Computed values

PBEsol+DMFT predicts that FeRh2S4 in I41/amd has a largest screened d-shell local moment in the paramagnetic phase of 0.637 Bohr magnetons and a max. d-shell μ_inst of 1.926 Bohr magnetons.
PBEsol+DMFT gives a substitutional arsenic impurity at the sulfur site (next to 1 Cu and 3 Ti) in Cu2CoTi3S8 in R-3m (1/16 substitution) a largest screened d-shell local moment in the paramagnetic phase of 0.673 Bohr magnetons and a max. d-shell μ_inst of 1.472 Bohr magnetons.
PBEsol+DMFT predicts that a neutral argon interstitial in NbVI6 in P-31m (24-atom host supercell) has a largest screened d-shell local moment in the paramagnetic phase of 2.852 Bohr magnetons and a max. d-shell μ_inst of 3.053 Bohr magnetons.
PBEsol+DMFT predicts that a substitutional chromium impurity at the germanium site in rhombohedral germanium(II) telluride (dopant: Cr, 12.5%) has a largest screened d-shell local moment in the paramagnetic phase of 4.322 Bohr magnetons and a max. d-shell μ_inst of 4.407 Bohr magnetons.
PBEsol+DMFT predicts that an YFe4Ge2(100) slab in P42/mnm (7.1 Å slab) has a largest screened d-shell local moment in the paramagnetic phase of 1.796 Bohr magnetons and a max. d-shell μ_inst of 2.356 Bohr magnetons.
PBEsol+DMFT gives a substitutional cadmium impurity at the bismuth site in Pd3Bi2MnO8 in P-1 (1/4 substitution) a largest screened d-shell local moment in the paramagnetic phase of 2.954 Bohr magnetons and a max. d-shell μ_inst of 3.138 Bohr magnetons.
PBEsol+DMFT predicts that Cs2MoBr6 in Fm-3m has a largest screened d-shell local moment in the paramagnetic phase of 1.913 Bohr magnetons and a max. d-shell μ_inst of 2.341 Bohr magnetons.
PBEsol+DMFT predicts that a substitutional cobalt impurity at the iron site in NaFeS2O8 in C2/m (1/4 substitution) (remark: not the ground state) has a largest screened d-shell local moment in the paramagnetic phase of 4.726 Bohr magnetons and a max. d-shell μ_inst of 4.751 Bohr magnetons.
PBEsol+DMFT predicts that CrPt6Au in P4/mmm has a largest screened d-shell local moment in the paramagnetic phase of 3.323 Bohr magnetons and a max. d-shell μ_inst of 3.609 Bohr magnetons.
PBEsol+DMFT predicts that the (001) surface of Cr3Co in Cmcm (6.0 Å film) has a largest screened d-shell local moment in the paramagnetic phase of 1.754 Bohr magnetons, a max. d-shell μ_inst of 2.731 Bohr magnetons and a m*/m_band of 2.453.
PBEsol+DMFT predicts that neutral gallium on the manganese site in MnAu2Ga in Pmmm (32-atom host supercell) has a largest screened d-shell local moment in the paramagnetic phase of 3.770 Bohr magnetons and a max. d-shell μ_inst of 3.867 Bohr magnetons.
PBEsol+DMFT gives Ta2NbO6 in P42/mnm a largest screened d-shell local moment in the paramagnetic phase of 0.395 Bohr magnetons, a max. d-shell μ_inst of 1.452 Bohr magnetons and a m*/m_band of 1.486.
PBEsol+DMFT gives a V5Mn6Ge(010) slab in Cmmm (12.0 Å slab) a largest screened d-shell local moment in the paramagnetic phase of 2.407 Bohr magnetons and a max. d-shell μ_inst of 3.000 Bohr magnetons.
PBEsol+DMFT predicts that Fe15Si in Pm-3m has a largest screened d-shell local moment in the paramagnetic phase of 2.131 Bohr magnetons and a max. d-shell μ_inst of 2.503 Bohr magnetons.
PBEsol+DMFT predicts that Mg6NiO8 in Fm-3m has a largest screened d-shell local moment in the paramagnetic phase of 0.035 Bohr magnetons and a max. d-shell μ_inst of 1.166 Bohr magnetons.
PBEsol+DMFT gives a VMnRuCo(110) slab in F-43m (8.2 Å slab) a largest screened d-shell local moment in the paramagnetic phase of 3.850 Bohr magnetons and a max. d-shell μ_inst of 3.958 Bohr magnetons.
PBEsol+DMFT gives the (100) surface of Pt4NiCu5 in C2/m (13.0 Å film) a largest screened d-shell local moment in the paramagnetic phase of 0.463 Bohr magnetons, a max. d-shell μ_inst of 1.051 Bohr magnetons and a m*/m_band of 1.382.
PBEsol+DMFT gives a substitutional silicon impurity at the titanium site in TiAu2 in I4/mmm (1/9 substitution) a largest screened d-shell local moment in the paramagnetic phase of 0.461 Bohr magnetons and a max. d-shell μ_inst of 1.685 Bohr magnetons.
PBEsol+DMFT predicts that a substitutional arsenic impurity at the sulfur site (next to 1 Mo and 2 Nb) in Nb2MoVS8 in Pmm2 (dopant: As, 6.25%) has a largest screened d-shell local moment in the paramagnetic phase of 0.781 Bohr magnetons and a max. d-shell μ_inst of 1.911 Bohr magnetons.
PBEsol+DMFT gives Co9B2Ge4 in I-42m a largest screened d-shell local moment in the paramagnetic phase of 0.269 Bohr magnetons and a max. d-shell μ_inst of 1.423 Bohr magnetons.
PBEsol+DMFT gives I substituting for Br in H4CoO2Br2 in C2/m (1 in 6) a largest screened d-shell local moment in the paramagnetic phase of 2.858 Bohr magnetons and a max. d-shell μ_inst of 2.884 Bohr magnetons.
PBEsol+DMFT gives a neutral V vacancy in V2ZnN in P63/mmc (32-atom cell) a largest screened d-shell local moment in the paramagnetic phase of 0.408 Bohr magnetons and a max. d-shell μ_inst of 1.893 Bohr magnetons.
PBEsol+DMFT gives neutral chromium on the aluminum site in MnCrAlO4 in Imma (28-atom host supercell) a largest screened d-shell local moment in the paramagnetic phase of 4.808 Bohr magnetons and a max. d-shell μ_inst of 4.827 Bohr magnetons.
PBEsol+DMFT gives a substitutional tin impurity at the aluminum site in ordered TiCo2Ga0.5Al0.5 in P4/mmm (1/4 substitution) a largest screened d-shell local moment in the paramagnetic phase of 0.439 Bohr magnetons and a max. d-shell μ_inst of 1.582 Bohr magnetons.